Ce1 S1 Se2 Tb1 (Cmcm) by r²SCAN+rVV10 => EFG tensor eigenvalue V_zz for Se -3.50 ×10²¹ V/m², EFG asymmetry parameter η at the Se site 0.05, EFG tensor eigenvalue V_zz for S -1.45 ×10²¹ V/m², EFG asymmetry parameter η at the S site 0.83, magnitude of the S quadrupole coupling constant 2.44 MHz, highest zero-field quadrupole resonance frequency of the S nuclei 1.35 MHz
Ir4 Nb4 Ru5 (I4/m) by DFT-r2SCAN => EFG tensor eigenvalue V_zz for Nb -2.86 ×10²¹ V/m², EFG asymmetry parameter η at the Nb site 0.20, magnitude of the Nb quadrupole coupling constant 22.2 MHz, highest zero-field quadrupole resonance frequency of the Nb nuclei 3.68 MHz
Al1 In1 Y3 (Cmcm) by DFT-r2SCAN => EFG tensor eigenvalue V_zz for In -10.2 ×10²¹ V/m², EFG asymmetry parameter η at the In site 0.01, magnitude of the In quadrupole coupling constant 190 MHz, highest zero-field quadrupole resonance frequency of the In nuclei 31.6 MHz, EFG tensor eigenvalue V_zz for Al -2.19 ×10²¹ V/m², EFG asymmetry parameter η at the Al site 0.01
Au1 Ni1 Rh2 Sc4 (R-3m) by DFT-r2SCAN => EFG tensor eigenvalue V_zz for Ni 0.99 ×10²¹ V/m², EFG asymmetry parameter η at the Ni site 0.00, magnitude of the Ni quadrupole coupling constant 3.87 MHz, highest zero-field quadrupole resonance frequency of the Ni nuclei 1.93 MHz, EFG tensor eigenvalue V_zz for Rh -0.19 ×10²¹ V/m², EFG asymmetry parameter η at the Rh site 0.00
Ce1 O1 P1 Ru1 (P4/nmm) by DFT-r2SCAN => EFG tensor eigenvalue V_zz for O 0.24 ×10²¹ V/m², EFG asymmetry parameter η at the O site 0.00, magnitude of the O quadrupole coupling constant 0.149 MHz, highest zero-field quadrupole resonance frequency of the O nuclei 0.045 MHz
Au2 Rh1 Zn5 (I4/mmm) by DFT-r2SCAN => EFG tensor eigenvalue V_zz for Rh -1.65 ×10²¹ V/m², EFG asymmetry parameter η at the Rh site 0.00
HfSnMoO6 (P42nm) by DFT-r2SCAN => EFG tensor eigenvalue V_zz for Mo -16.2 ×10²¹ V/m², EFG asymmetry parameter η at the Mo site 0.77, magnitude of the Mo quadrupole coupling constant 8.63 MHz, highest zero-field quadrupole resonance frequency of the Mo nuclei 2.37 MHz
B1 Sc3 Se6 (Cmc21) by DFT-r2SCAN => EFG tensor eigenvalue V_zz for B 0.145 ×10²¹ V/m², EFG asymmetry parameter η at the B site 0.23, magnitude of the B quadrupole coupling constant 0.143 MHz, highest zero-field quadrupole resonance frequency of the B nuclei 0.072 MHz
C10H10AgN3O5 (P-1) by r²SCAN+rVV10 => EFG tensor eigenvalue V_zz for Ag -22.5 ×10²¹ V/m², EFG asymmetry parameter η at the Ag site 0.39
Cs3Ru2OCl10 (I4/mmm) by r²SCAN+rVV10 => EFG tensor eigenvalue V_zz for Ru 3.09 ×10²¹ V/m², EFG asymmetry parameter η at the Ru site 0.00, magnitude of the Ru quadrupole coupling constant 34.4 MHz, highest zero-field quadrupole resonance frequency of the Ru nuclei 10.3 MHz, EFG tensor eigenvalue V_zz for O 3.85 ×10²¹ V/m², EFG asymmetry parameter η at the O site 0.00
Br4 Cs1 O1 Os1 (C2/m) by r²SCAN+rVV10 => EFG tensor eigenvalue V_zz for Cs 9.47 ×10²¹ V/m², EFG asymmetry parameter η at the Cs site 0.87, magnitude of the Cs quadrupole coupling constant 0.786 MHz, highest zero-field quadrupole resonance frequency of the Cs nuclei 0.155 MHz, EFG tensor eigenvalue V_zz for O 5.32 ×10²¹ V/m², EFG asymmetry parameter η at the O site 0.14
Au2 Ba1 Bi1 Sn1 (I-4m2) by r²SCAN+rVV10 => EFG tensor eigenvalue V_zz for Ba 7.59 ×10²¹ V/m², EFG asymmetry parameter η at the Ba site 0.00, magnitude of the Ba quadrupole coupling constant 43.3 MHz, highest zero-field quadrupole resonance frequency of the Ba nuclei 21.6 MHz, EFG tensor eigenvalue V_zz for Sn -15.6 ×10²¹ V/m², EFG asymmetry parameter η at the Sn site 0.00
Ba1 La1 Mn1 O6 Sn1 (Cm) by r²SCAN+U => EFG tensor eigenvalue V_zz for Ba -6.96 ×10²¹ V/m², EFG asymmetry parameter η at the Ba site 0.78, magnitude of the Ba quadrupole coupling constant 39.7 MHz, highest zero-field quadrupole resonance frequency of the Ba nuclei 21.8 MHz, EFG tensor eigenvalue V_zz for La -5.74 ×10²¹ V/m², EFG asymmetry parameter η at the La site 0.74
La1 Mn4 P12 (Im-3) by DFT-r2SCAN => EFG tensor eigenvalue V_zz for La 0.00 ×10²¹ V/m², EFG tensor eigenvalue V_zz for Mn -2.44 ×10²¹ V/m², EFG asymmetry parameter η at the Mn site 0.00, magnitude of the Mn quadrupole coupling constant 19.5 MHz, highest zero-field quadrupole resonance frequency of the Mn nuclei 5.84 MHz, EFG tensor eigenvalue V_zz for P -6.60 ×10²¹ V/m²
Fr2AgScF6 (Fm-3m) by DFT-r2SCAN => EFG tensor eigenvalue V_zz for Fr 0.00 ×10²¹ V/m², EFG tensor eigenvalue V_zz for Ag 0.00 ×10²¹ V/m², EFG tensor eigenvalue V_zz for Sc 0.00 ×10²¹ V/m², EFG tensor eigenvalue V_zz for F 4.53 ×10²¹ V/m², EFG asymmetry parameter η at the F site 0.00
K2WO2F4 (C2/m) by DFT-r2SCAN => EFG tensor eigenvalue V_zz for K 0.66 ×10²¹ V/m², EFG asymmetry parameter η at the K site 0.16, magnitude of the K quadrupole coupling constant 0.958 MHz, highest zero-field quadrupole resonance frequency of the K nuclei 0.481 MHz, EFG tensor eigenvalue V_zz for W -102 ×10²¹ V/m², EFG asymmetry parameter η at the W site 0.06
Rh2 Zn13 (P-1) by DFT-r2SCAN => EFG tensor eigenvalue V_zz for Rh -1.49 ×10²¹ V/m², EFG asymmetry parameter η at the Rh site 0.65
indium monosulfide (Pnnm) by DFT-r2SCAN => EFG tensor eigenvalue V_zz for In -15.6 ×10²¹ V/m², EFG asymmetry parameter η at the In site 0.22, magnitude of the In quadrupole coupling constant 292 MHz, highest zero-field quadrupole resonance frequency of the In nuclei 48.4 MHz, EFG tensor eigenvalue V_zz for S -6.41 ×10²¹ V/m², EFG asymmetry parameter η at the S site 0.40
Ag1 Rh2 Zn3 (Cmmm) by DFT-r2SCAN => EFG tensor eigenvalue V_zz for Rh -0.38 ×10²¹ V/m², EFG asymmetry parameter η at the Rh site 0.10, EFG tensor eigenvalue V_zz for Ag 9.55 ×10²¹ V/m², EFG asymmetry parameter η at the Ag site 0.21
Ir1 Lu1 Si1 (Pnma) by DFT-r2SCAN => EFG tensor eigenvalue V_zz for Lu -8.25 ×10²¹ V/m², EFG asymmetry parameter η at the Lu site 0.27, magnitude of the Lu quadrupole coupling constant 696 MHz, highest zero-field quadrupole resonance frequency of the Lu nuclei 148 MHz, EFG tensor eigenvalue V_zz for Si 1.87 ×10²¹ V/m², EFG asymmetry parameter η at the Si site 0.22
C1 I5 Y4 (C2/m) by r²SCAN+rVV10 => EFG tensor eigenvalue V_zz for C -1.03 ×10²¹ V/m², EFG asymmetry parameter η at the C site 0.23
W2Rh3B5 (Imm2) by DFT-r2SCAN => EFG tensor eigenvalue V_zz for W 13.0 ×10²¹ V/m², EFG asymmetry parameter η at the W site 0.45
Cd4 Ge5 H1 Li1 O15 (P-1) by DFT-r2SCAN => EFG tensor eigenvalue V_zz for Li 0.126 ×10²¹ V/m², EFG asymmetry parameter η at the Li site 0.26, magnitude of the Li quadrupole coupling constant 0.121 MHz, highest zero-field quadrupole resonance frequency of the Li nuclei 0.061 MHz, EFG tensor eigenvalue V_zz for H 1.58 ×10²¹ V/m², EFG asymmetry parameter η at the H site 0.22
Fe6 Ge1 La12 (Im-3) by DFT-r2SCAN => EFG tensor eigenvalue V_zz for Ge -2.47 ×10²¹ V/m², EFG asymmetry parameter η at the Ge site 0.94, magnitude of the Ge quadrupole coupling constant 11.7 MHz, highest zero-field quadrupole resonance frequency of the Ge nuclei 1.81 MHz